We ran PBEsol on MoW2GeSi5 (Cm) and found that its average nearest-neighbor distance around W (CN = 10) is 2.628 angstrom and its average nearest-neighbor distance around Mo (CN = 10) is 2.623 angstrom. When TiWV2Ge8 (C222) is calculated with PBE, the average nearest-neighbor distance around W (CN = 10) is 2.763 angstrom.